Calculated properties

Crystal	Case	Functional	Minimum N-Ru internuclear distance [angstrom]	Bader-analysis charge state of the nitrogen solute (negative = electrons gained) [e]	Volume of the Voronoi polyhedron around the N solute [Å³]
N interstitial solute at the 70° (10 -6 -4 1)/(8 -6 -2 -9) asymmetric GB in hcp-Ru	site no. 3 of 130 in order of increasing energy from a machine-learning potential, 0.99 solutes per nm²	r2SCAN	1.92	-1.01	10.6